Computed values

Calculations on MgNiCuZn (F-43m) (at 7.5 GPa) with r²SCAN yield an atomic volume of 12.2 Å³/atom.

Calculations on cubic InMgRhTi (F4̄3m, No. 216) with mTASK yield an electron effective mass m* of 1.33 m0.

Calculations on tetragonal ordered Ta₂.₅Nb₀.₅C₂ (P4/m, No. 83) with PET-OMat-S (machine-learned potential) yield an atomic volume of 12.2 Å³/atom.

Calculations on monoclinic BeF₂H₂Mg (C2, No. 5) with r²SCAN (remark: doubtful: the cell and its end members may not have kept one structure) yield an excess enthalpy over a mechanical mixture of I212121 BeHF and I212121 MgHF of -8.366 meV/atom.

With r²SCAN, we obtain for hexagonal GaMg₂ (P6₃/mmc, No. 194) a DOS near EF (about ±0.2 eV) of 0.351 states/eV per atom, a polarization-averaged intraband plasma energy of 7.469 eV, a Drude ħω_p (ab-plane component) of 7.607 eV, an intraband plasma energy for polarisation parallel to the c axis of 7.185 eV, a (ρλ)_avg over directions of 10.10 10⁻¹⁶ Ω m² and a bulk resistivity × MFP, basal plane of 10.08 10⁻¹⁶ Ω m².

Calculations on orthorhombic CdLiRbSSe (C222₁, No. 20) with PET-OMAD-S (machine-learned potential) yield an incompressibility of 24 GPa.

Calculations on Sc6In2O (Fm-3m) with PBEsol yield a softest optical mode frequency at q = 0 (negative if unstable) of 104.6 cm^-1, an electron-phonon coupling constant λ of 0.332 and an electron MFP at 300 K of 4.116 nm.

With r²SCAN, we obtain for tetragonal HgKNaTe₂ (I4̄m2, No. 119) an electron effective mass m* of 0.11 m0.